Calculated properties

We ran r2SCAN+SOC on Mo$_{3}$CB$_{2}$ (Amm2) and found that its electronic density of states near the Fermi level (within about 0.4 eV) is 0.443 states/eV per atom.
When the indium oxide In$_{2}$O$_{3}$ (Pbcn) is calculated with PBE (remark: doubtful), the orientationally averaged effective hole mass (harmonic average) is 2.233 m0.